pre-reaction complex of the gas-phase protolysis Al(CH3O)2Cl + CH3OH → Al(CH3O)3 + HCl, singlet by ωB97X-D3(BJ) -> Al–Cl distance (bond broken in the reaction) 2.14 angstrom, Mayer bond order of the Al–Cl bond broken in the reaction 1.07, H–O distance (bond broken in the reaction) 0.97 angstrom, Mayer bond order of the H–O bond broken in the reaction 0.93, Al-O bond distance (bond that forms during the reaction) 1.91 angstrom, Al-O Mayer bond order (bond formed by the reaction) 0.56